Calculated properties

Task: estimate the HSE06 result for the (001) surface of Ca2LaSbO6 (P21/c) (16.5 Å film) (remark: doubtful: the cells may differ in a second way, such as a distortion that only some of them made, so their differences needn't come from the stated change).
Answer: valence band maximum below the vacuum level 5.36 eV

Q: What does HSE06 give for BaIrPtO₆ (112̄0) (#149) (7.9 Å slab)?
A: The valence band maximum below the vacuum level is 6.52 eV.

Q: What does HSE06 give for a film, in (100) orientation, of Rb₂NaMnF₆ (t ≈ 12 Å, outermost F atoms replaced with Cl)?
A: The valence band maximum below the vacuum level is 6.59 eV.

Q: What does HSE03+SOC give for a sheet of GeTe (P3m1) (3 layers) (remark: doubtful: this k-mesh is coarse for a metal)?
A: The valence band maximum below the vacuum level is 4.81 eV.

Q: What does HSE06 give for AgCuIn₂Se₄ (100) (#121) (14.8 Å slab)?
A: The valence band maximum below the vacuum level is 6.19 eV.

Task: estimate the r2SCAN result for CaMnF₆ (001) (#225) (12.1 Å slab).
Answer: valence band maximum below the vacuum level 8.87 eV

Task: estimate the WC result for ordered Cs₁.₅Rb₀.₅NaAs (112̄0) (#156) (5.4 Å slab).
Answer: valence band maximum below the vacuum level 1.18 eV

Q: What does HSE06+D3 give for a two-dimensional structure of HgSe (#62) (1 layer thick)?
A: The valence band maximum below the vacuum level is 5.59 eV.
When HgSe (F-43m) is measured, the ionisation energy is 5.8 eV (photoelectric threshold).

Q: What does TASK give for CsBr₃ (010) (#62) (16.4 Å slab)?
A: The valence band maximum below the vacuum level is 6.31 eV.

Q: What does PBEsol give for Na₂CdTiO₄ (100) (#82) (12.7 Å slab)?
A: The valence band maximum below the vacuum level is 5.92 eV.

Q: What does HSE12s give for RbHS (010) (#11) (10.1 Å slab)?
A: The valence band maximum below the vacuum level is 5.38 eV.

Q: What does HISS give for BaCuPS₄ (100) (#82) (13.5 Å slab)?
A: The valence band maximum below the vacuum level is 6.08 eV.